Simulation summary

Formula & Symmetry & Case & Method & Remark & Result \\
\hline
gas-phase reaction [AlMe2Br]2 → 2 AlMe2Br & - & - & ωB97M-V//PBE0-D3(BJ) & - & Gibbs free energy of reaction at 500 K and 1 bar 24 kJ/mol; Gibbs free energy of reaction at 700 K and 1 bar -14 kJ/mol \\
AlOs & Pm$\bar{3}$m & Ta at the Al position & r²SCAN & - & partial charge on tantalum from Bader analysis 1.58 e; local magnetic moment on Ta 0 Bohr magnetons; defect relaxation volume 5.7 Å3; closest Ta-Os contact 2.65 Å; closest Ta-Al contact 3.00 Å \\
SiC (4H polytype, (11$\bar{2}$0) face, H-covered) & - & reaction CH4(g) + H* → CH3* + H2(g) (exchange with a surface group; the two bonds swap partners) at a surface Si atom, 1.07 nm² supercell & rev-vdW-DF2//r2SCAN+rVV10 & not checked against measurements & activation energy from the adsorbed state 3.42 eV; ΔE$_{TS}$ (vs. separated reactants) 3.29 eV; transition-state energy relative to the adsorbed products 3.07 eV; overall ΔE‡ including the desorption step (greatest rise from any state to any that follows it) 3.42 eV \\
hexagonal GeO$_{2}$ & - & complex of Hf at the Ge position and N at the O position, charge +1, spin 1, about C1 symmetry, nucleus: Ge with 3 O at 1.73 Å and 1 N at 1.90 Å, 1.9 Å from the atom with the most spin & r2SCAN on HSE06 geometries & - & germanium-73 quadrupole coupling constant (QCC) -17.8 MHz; local spin population from Voronoi analysis -0.006 electrons \\
Si & - & complex of Pt on a lattice site and Sb on a lattice site, spin state with total moment 1 μB for defect charge 0 and 0 μB for defect charge -1 & DD-r2SCAN & the spin is unsure & (-/0) acceptor level above the valence band 0.93 eV; (-/0) acceptor level below the conduction band 0.22 eV \\
monoclinic ZrO$_{2}$ & P2$_{1}$/c & Au at the Zr position, μ$_{tot}$(q = -2) = 1 μB, μ$_{tot}$(q = -3) = 0 μB, q = -3 in a metastable atomic configuration & r²SCAN & - & configuration-coordinate difference ΔQ between the q = -2 and q = -3 equilibrium geometries 4.94 amu^½ Å; maximum ionic displacement between the -2 and -3 charge states 0.39 Å \\
Ge & - & complex of Bi on a lattice site and C on a lattice site, at the measured lattice, charge +1, C3v symmetry, local vibrational mode: the 2nd highest of 2 & r²SCAN & less sure, as it changed much with one k-point & harmonic isotope shift ν(¹³C) − ν(¹²C) for substitution of the defect C atom -17.4 1/cm \\
a single Bi adatom at a B step (with a triangular microfacet) of Pt(111) & - & - & RPBE & the program warned about an electronic state & adsorption energy difference between the foot of the step and the terrace (step minus terrace, negative if the step is favored) -0.324 eV \\
hydroxylated α-cristobalite SiO$_{2}$(101) (single silanols, 4.9 OH/nm²) & - & band of the C-C stretch of CH bonded to two C and Hf (the lower in wavenumber of 2 such; one mode per cell) at the reacting site after the step O-Hf(C5H5)(NMe2)(OH)* + H2O → O-Hf(C5H5)(OH)2* + HNMe2 (earlier: HfCp(NMe2)3 binds at O-H and loses NMe2 as HNMe2, then H2O replaces the grafted group's NMe2 with OH, releasing HNMe2), cell area 1.6 nm² & r2SCAN+rVV10 & such values missed their lab check in r2SCAN+rVV10; the product may have lower forms & wave number (harmonic) 1145 1/cm; ω$_{harm}$ (D in place of H) 1086 1/cm \\
Al$_{2}$Au & Fm$\bar{3}$m & - & PBEsol + non-self-consistent spin-orbit coupling on rescaled r2SCAN geometries & not checked against measurements & bulk ballistic conductance per unit area along [001] at 300 K 0.661 ×10¹⁵ S/m² \\
vitreous TiO$_{2}$ & - & reaction Ti-O + CH3OH → Ti-OCH3 + H-O of one molecule with one Ti-O bond, for one 2.08 Å Ti–O bond chosen for its low-energy transition state, attacked Ti coordinated by 5 O, leaving O by 2 Ti, Ti–O–Ti angle 143° & r2SCAN+rVV10 & this method missed its lab check on reaction energies; a learned potential made the glass; other bonds change too; the search is unsure in glasses with a metal; the attacked bond doesn't fully break & reaction free energy ΔG (T = 25 °C, p = 1 bar for each gas) 0.44 eV; reaction free energy ΔG (T = 400 °C, p = 1 bar for each gas) 1.18 eV; reaction free energy ΔG (T = 900 °C, p = 1 bar for each gas) 2.12 eV \\
In-Zn-O in the amorphous phase (In:Zn at. ratio 5:1) & - & O atom (bonded to 4 In; 3.84 Å from the defect) at an O vacancy (charge +2; the missing O was bonded to 4 In; nearest metals In at 2.3 Å, In at 2.7 Å, In at 2.7 Å, In at 2.9 Å and In at 3.5 Å) & LAK on r2SCAN geometries & such values missed their lab check; a learned potential made the glass; includes a lasting rearrangement of the glass & ¹⁷O NMR quadrupolar coupling parameter C_Q 0.60 MHz \\
Pca2₁ HfO$_{2}$ with 12.5% Ce on the cation sites & - & (111) epitaxial film, 0% biaxial strain, alloy modeled by one Hf$_{28}$Ce$_{4}$O$_{64}$ SQS, polarization reversal of 32 formula units along the lowest path found without constraints & r2SCAN+rVV10 & not checked against measurements & polarisation switching barrier 56.1 meV per formula unit \\
gaseous VOF3 & - & name: trifluorooxovanadium & G0W0@ωB97X-D3(BJ)//ωB97X-D3(BJ) & not checked against measurements & negative of the energy of occupied level 1 relative to vacuum, counted from the highest, degenerate levels grouped 14.3 eV; negative of the energy of occupied level 2 relative to vacuum, counted from the highest, degenerate levels grouped 14.9 eV; negative of the energy of occupied level 3 relative to vacuum, counted from the highest, degenerate levels grouped 15.6 eV; negative of the energy of occupied level 4 relative to vacuum, counted from the highest, degenerate levels grouped 16.1 eV; negative of the energy of occupied level 5 relative to vacuum, counted from the highest, degenerate levels grouped 16.6 eV; negative of the energy of occupied level 6 relative to vacuum, counted from the highest, degenerate levels grouped 17.0 eV \\
Ir-on-Ir(211) thermal ALD with the Ir(C$_{2}$H$_{4}$)$_{2}$(acac) half-cycle followed by the O$_{3}$ half-cycle & - & doses: 10 Pa for 2 s then 100 Pa for 10 s, with 5 s purges, acac: acetylacetonate & a mean-field microkinetic model on rev-vdW-DF2 (worse than guessing on published processes) & this model missed its lab check; every site acts as a step edge in the model; the model has no sink for the precursor's carbon, so any that stays limits growth; crowding rests on a rough rule; no growth of Ir, with solid IrO2 favoured; that may be false, as this functional puts deposition too far uphill & net Ir atom uptake per ALD cycle at 100 °C 0.00 atoms/nm² \\
reaction Ru(cymene)(tmm)* + O* → Ru(cyclo[C(C(CH3)2)CHCHC(CH3)CHCH])(tmm)* + OH* on Ru(0001) precovered with 5.0 O per nm² & - & 1.59 nm² cell, cymene: p-cymene, tmm: trimethylenemethane & rev-vdW-DF2 & this method missed its lab check on clean surfaces' barriers & reaction barrier referenced to the separately adsorbed reactants 1.48 eV \\